Calculated properties

Within r2SCAN+U+rVV10, VSbO4Se [P21212] (remark: the magnetic order is undecided) is found to have a net magnetic moment μ of 0.29 μB/atom.
the manganese gold silicide Mn2Au3Si [P63/mmc] was studied in r2SCAN, where its calculated electronic band gap equals 0.00 eV.
Within r2SCAN, TiGeRuO6 [Pc] is found to have a calculated smallest valence-to-conduction band separation at the same k-point of 0.20 eV.
Within r2SCAN, Ga3C [C2] is found to have a mass per unit volume of 5.47 g cm⁻³, an energy relative to competing phases of 33 meV atom⁻¹, an E_coh of 4.00 eV per atom and a DOS at E_F of 0.14 per eV per atom.
the barium nickel oxide BaNi2O2 [I41/amd] was studied in r2SCAN (remark: not an altermagnet), where its current spin polarization along the optimal direction equals 0.00 %, its largest altermagnetic band splitting equals 0.00 eV and its avg. altermagnetic splitting ΔE_avg equals 0.000 eV.
Within G0W0@r2SCAN, before the exciton, Be5Zn7Si6O24 [P1] is found to have a calculated QP gap E_g (G₀W₀, no e–h interaction) of 6.98 eV.
BaGe2O4 [R-3] was studied in r2SCAN, where its net magnetic moment μ equals 0.00 μB/atom.
P3N5 [P21/c] was studied in r2SCAN, where its shear modulus G equals 78 GPa and its modulus of elasticity equals 177 GPa.
Within PBEsol+DMFT at 600 K with a fixed double counting, paramagnetic, the cobalt palladium germanide CoPdGe [Pnma] (double counting: fixed, bands: pbesol, kelvin: 600) is found to have an energy gap from paramagnetic DMFT of 0.0 eV, a m*/m_DFT from DMFT of 1.52, a linear specific-heat coefficient γ (DMFT, per f.u.) of 9.8 mJ/(mol K²), a max. long-lived local moment m_z (DMFT, PM phase) of 0.33 μ_B and a largest instantaneous local magnetic moment along one axis from DMFT of 1.41 μ_B.
intermetallic WFe2Be [Fm-3m] was studied in r2SCAN, where its average volume per atom equals 11.7 A^3/atom.
Within r2SCAN, the cadmium iron telluride CdFe2Te4 [P21] is found to have a net magnetic moment μ of 0.00 μB/atom.
the bismuth magnesium oxide BiMg3O5 [P-1] was studied in r2SCAN+rVV10, where its calculated smallest valence-to-conduction band separation at the same k-point equals 1.69 eV.
Within an optimally tuned hybrid (PBE-based), Be(NO3)F [I212121] is found to have a calculated difference between the minimum direct gap and the fundamental gap with the optimally tuned hybrid functional of 0.35 eV, a tuned short-range exact-exchange mixing parameter of 48.0 % and a spread of the Wannier function used for tuning of 2.12 Å².
Al2AsP [P-4m2] was studied in r2SCAN, where its formation energy from the elements equals -0.68 eV per atom.
Within r2SCAN+U, the cesium titanium oxide Cs23Ti12O35 [P1] is found to have a shear modulus G of 12 GPa and a modulus of elasticity of 33 GPa.
the iron iridium boride Fe2Ir3B [P63/mmc] was studied in r2SCAN, where its K_0 equals 267 GPa.